According to r2SCAN on HSE06 geometries, a Mo_Al center in AlN (charge +1, spin 1, about C3v symmetry, nucleus: Al with 4 N at 1.86 to 1.92 Å, 3.0 Å from the atom with the most spin, mean of 3 alike) (remark: the isotropic part lacks core polarization) has an isotropic ²⁷Al HFCC of 16.4 MHz and a ²⁷Al dipolar hyperfine coupling b (A∥ = a_iso + 2b) of 1.02 MHz.